At the hybrid DFT (HSE06) level, rhombohedral NaAcTe2 (No. 166) shows a calculated E_gap of 2.24 eV.

According to hybrid DFT (HSE06), LiCu2AsSe4 (I-4) has a calculated E_gap of 0.90 eV.

At the r²SCANh level, rhombohedral Zn8TlAl7As8S8 (No. 160) shows a calculated E_gap of 1.92 eV.

At the hybrid DFT (HSE06) level, orthorhombic ScFe2SiC (No. 63) shows a calculated E_gap of 0.00 eV.

At the G0W0 with spin-orbit coupling level, orthorhombic CdZn2BeTe4 (No. 26) shows a calculated E_gap of 2.58 eV.

At the hybrid DFT (HSE06) level, tetragonal Rh4PdCu4Zn7Ge2 (No. 123) shows a calculated E_gap of 0.00 eV.

According to DFT (r2SCAN), Ta26C27 (Fm-3m) (no spin) has a calculated E_gap of 0.00 eV.

According to DFT (r2SCAN), orthorhombic MnCoP (No. 62) has a calculated E_gap of 0.00 eV.

According to hybrid DFT (HSE06), tetragonal Li2Zn3SnS6 (No. 113) has a calculated E_gap of 2.99 eV.

According to r²SCAN+rVV10, tetragonal Ca4SiTe2 (No. 122) has a calculated E_gap of 1.32 eV.

According to hybrid DFT (HSE06), rhombohedral Ba3ScNb3O12 (No. 166) has a calculated E_gap of 3.61 eV.

According to HSE06+D3, LuYTe3 (R3m) has a calculated E_gap of 1.18 eV.

At the r²SCAN+rVV10 level, trigonal Cs4Ca4La10Te15 (No. 164) shows a calculated E_gap of 0.00 eV.

At the r²SCANh level, triclinic Sr12PbBi5PtSc5O36 (No. 1) shows a calculated E_gap of 1.91 eV.

At the hybrid DFT (HSE06) level, GdLuGaAlO6 (P-1) shows a calculated E_gap of 6.71 eV.

At the DFT (r2SCAN) level, monoclinic VWNi2B2 (No. 8) shows a calculated E_gap of 0.00 eV.

According to hybrid DFT (HSE06), tetragonal Pr2NiO4 (No. 139) (remark: 4f levels left out) has a calculated E_gap of 2.34 eV.

According to HSEsol, monoclinic NaLi6Pb8Cl24 (No. 5) has a calculated E_gap of 1.42 eV.

At the hybrid DFT (HSE06) level, triclinic Sr16AcBi7Sc7PaO48 (No. 2) shows a calculated E_gap of 3.19 eV.

At the an optimally tuned hybrid with spin-orbit coupling level, tetragonal ordered HfGe0.5Si0.5O4 (No. 119) shows a calculated E_gap of 7.88 eV.

According to DFT (PBEsol), tetragonal BaGa2Si4Te12 (No. 97) has a calculated E_gap of 0.00 eV.

At the hybrid DFT (HSE06) level, monoclinic SrMgHf2S6 (No. 12) shows a calculated E_gap of 2.57 eV.

At the DFT (r2SCAN) level, antifluorite Rb2O (Fm-3m) shows a calculated E_gap of 1.82 eV.

At the hybrid DFT (HSE06) level, SiO2 (P2/c) shows a calculated E_gap of 7.58 eV. Experimentally, SiO2 (quartz, P3121) has a band gap of 9.0 eV (approximate).

At the HSEsol level, BaTiO3 (P-1) shows a calculated E_gap of 5.83 eV. As measured, BaTiO3 (P4mm) has a band gap of 3.2 eV (undoped).

At the hybrid DFT (HSE06) level, tetragonal Na5VWS8 (No. 81) shows a calculated E_gap of 2.12 eV.

At the hybrid DFT (HSE06) level, orthorhombic PbI2 (No. 58) shows a calculated E_gap of 2.65 eV. When PbI2 (P-3m1) is measured, the band gap is 2.4 eV.

At the DFT (r2SCAN) level, rhombohedral Pr4Ni25 (No. 166) (remark: 4f levels left out) shows a calculated E_gap of 0.00 eV.

According to DFT (r2SCAN), Heusler SmAg2In (remark: 4f levels left out) has a calculated E_gap of 0.00 eV.

At the DFT (r2SCAN) level, rhombohedral Pt2Bi3 (No. 167) shows a calculated E_gap of 0.00 eV.

At the hybrid DFT (HSE06) level, rhombohedral Tb7FeI12 (No. 148) (remark: 4f levels left out) shows a calculated E_gap of 0.41 eV.

According to GW (G₀W₀@r²SCAN), hexagonal SrBe3O4 (No. 190) has a calculated E_gap of 6.78 eV.